{"formula": "zincblende ZnS(1 1 0) surface", "case": "3.8 Å film", "xc": "HSE06+D3(BJ)", "calculated E_g [eV]": 3.99, "observed": "bulk ZnS (β, zincblende, F-43m): band gap 3.84 eV"}
{"formula": "CuAl₃(1 1 0) surface", "sg": "P4/mmm, tetragonal", "case": "5.9 Å film", "xc": "DFT (PBE)", "work function φ [eV]": 4.48}